Computed values

With DFT (r2SCAN), we obtain for a-Ge₃₃S₂₈Sb₁₇Te₂₂ (remark: a learned potential made the glass) a total dielectric constant (electronic + ionic) of 24.451.
With DFT (r2SCAN), we obtain for a-Si₀.₇₈Al₀.₂₂OxNy (N/(N+O) = 0.49) (remark: a learned potential made the glass) a total dielectric constant (electronic + ionic) of 7.033.
With DFT (r2SCAN), we obtain for a-Si₀.₆₅Al₀.₃₅O₁.₈₂₅ (remark: a learned potential made the glass) a total dielectric constant (electronic + ionic) of 4.575.
Calculations on a-Zn₀.₆₄In₀.₂₆Mg₀.₁O₁.₁₃ with DFT (r2SCAN) (remark: a learned potential made the glass) yield a total dielectric constant (electronic + ionic) of 12.681.
With DFT (r2SCAN), we obtain for amorphous Hf50Mg50 oxide (remark: a learned potential made the glass) a total dielectric constant (electronic + ionic) of 15.892.
With DFT (r2SCAN), we obtain for a-Ga₀.₄In₀.₃₂Zn₀.₂₈O₁.₃₆ (remark: a learned potential made the glass) a total dielectric constant (electronic + ionic) of 13.417.
With DFT (r2SCAN), we obtain for a-Sn₀.₅₉Al₀.₂₅Ga₀.₁₆O₁.₇₉₅ (remark: a learned potential made the glass) a total dielectric constant (electronic + ionic) of 13.283.
With DFT (r2SCAN), we obtain for a-Ge₃₆Se₅₉Si₅ (remark: a learned potential made the glass) a total dielectric constant (electronic + ionic) of 14.373.
Calculations on a-Zr₀.₅₇Ti₀.₃₁Nb₀.₁₂O₂.₀₆ with DFT (r2SCAN) (remark: a learned potential made the glass) yield a total dielectric constant (electronic + ionic) of 25.327.
With DFT (r2SCAN), we obtain for a-Nb₀.₅₈Ti₀.₄₂O₂.₂₉ (remark: a learned potential made the glass) a total dielectric constant (electronic + ionic) of 27.377.
With DFT (r2SCAN), we obtain for a-Ta₀.₈₄Ge₀.₁₆O₂.₄₂ (remark: a learned potential made the glass) a total dielectric constant (electronic + ionic) of 16.364.
Calculations on amorphous Si3N4 with DFT (r2SCAN) (remark: a learned potential made the glass) yield a total (electronic + ionic) dielectric constant of 8.51 and an electronic dielectric constant ε∞ of 4.21.
With DFT (r2SCAN), we obtain for a-Si₀.₃₈Zn₀.₃₇B₀.₂₅O₁.₅₀₅ (remark: a learned potential made the glass) a total dielectric constant (electronic + ionic) of 6.350.
Calculations on amorphous Al57Si31Mg12 oxide with DFT (r2SCAN) (remark: a learned potential made the glass) yield a total dielectric constant (electronic + ionic) of 6.664.
With DFT (r2SCAN), we obtain for amorphous Ge37As24Sb8Te31 (remark: a learned potential made the glass) a total dielectric constant (electronic + ionic) of 26.420.
Calculations on a-Sn₀.₅₂In₀.₄₈O₁.₇₆ with DFT (r2SCAN) (remark: a learned potential made the glass) yield a total dielectric constant (electronic + ionic) of 14.703.
With DFT (r2SCAN), we obtain for amorphous Si52H28N20 at 2.289 g/cm³ (remark: a learned potential made the glass) a total dielectric constant (electronic + ionic) of 10.914.
With DFT (r2SCAN), we obtain for a-B₀.₃₈Si₀.₃₇Al₀.₂₅OxNy (N/(N+O) = 0.36) (remark: a learned potential made the glass) a total dielectric constant (electronic + ionic) of 6.127.
With DFT (r2SCAN), we obtain for a-Ti₀.₅₈Nb₀.₁₉Al₀.₁₄La₀.₀₉O₁.₉₈ (remark: a learned potential made the glass) a total dielectric constant (electronic + ionic) of 25.313.
With DFT (r2SCAN), we obtain for a-In₀.₈₇Zn₀.₀₇Sn₀.₀₆O₁.₄₉₅ (remark: a learned potential made the glass) a total dielectric constant (electronic + ionic) of 15.109.
With DFT (r2SCAN), we obtain for amorphous Hf35Zr24Lu22Al19 oxide (remark: a learned potential made the glass) a total dielectric constant (electronic + ionic) of 17.602.
With DFT (r2SCAN), we obtain for a-Sn₀.₃₈Ga₀.₃₃Zn₀.₂₉O₁.₅₄₅ (remark: a learned potential made the glass) a total dielectric constant (electronic + ionic) of 13.811.
With DFT (r2SCAN), we obtain for a-Zr₀.₇₆Sc₀.₂₄O₁.₈₈ (remark: a learned potential made the glass) a total dielectric constant (electronic + ionic) of 23.794.
With DFT (r2SCAN), we obtain for a-Si₀.₅₁H₀.₃₁N₀.₁₈ (1.898 g/cc) (remark: a learned potential made the glass) a total dielectric constant (electronic + ionic) of 9.028.